First-principles data

Within DFT-r2SCAN, K2Cu2PaS4 [C2/m] is found to have a me* along b of 1.8 m0 and an electron effective mass along [100] of 2.2 m0.
Ca₆In₅Ge [Cmmm, no. 65] was studied in DFT-r2SCAN, where its orbital-resolved DOS at EF for Ca 3d (eV⁻¹ per Ca atom) equals 0.26, its orbital-resolved DOS at EF for In 5s (eV⁻¹ per In atom) equals 0.046, its orbital-resolved DOS at EF for In 5p (eV⁻¹ per In atom) equals 0.45, its orbital-resolved DOS at EF for Ge 4s (eV⁻¹ per Ge atom) equals 0.030 and its orbital-resolved DOS at EF for Ge 4p (eV⁻¹ per Ge atom) equals 0.51.
CeGdAl₂O₆ [Imm2, no. 44] was studied in r2SCAN+U, where its distance between the nearest aluminum and oxygen atoms equals 1.89 Å, its distance between the nearest gadolinium and oxygen atoms equals 2.33 Å and its distance between the nearest cerium and oxygen atoms equals 2.36 Å.
Y₄CoSe₃ [P2/c, no. 13] was studied in DFT-HSE06, where its calculated minimum direct band gap equals 0.64 eV.
Ni₇ZnSb₂ [I4/mmm, no. 139] was studied in DFT-r2SCAN, where its cell volume per atom equals 13.7 Å^3/atom.
Ni6Ga8Si [R-3] was studied in DFT-r2SCAN, where its orbital-resolved DOS at EF for Ni 3d (eV⁻¹ per Ni atom) equals 0.28, its orbital-resolved DOS at EF for Ga 4s (eV⁻¹ per Ga atom) equals 0.027, its orbital-resolved DOS at EF for Ga 4p (eV⁻¹ per Ga atom) equals 0.14 and its orbital-resolved DOS at EF for Si 3p (eV⁻¹ per Si atom) equals 0.20.
Within DFT-r2SCAN, MgAl₂Si₆O₁₆ [P1, no. 1] is found to have an incompressibility of 40 GPa.
Within DFT-HSE06, K₃CoCl₅ [I4/mcm, no. 140] is found to have a calculated energy gap of 4.54 eV.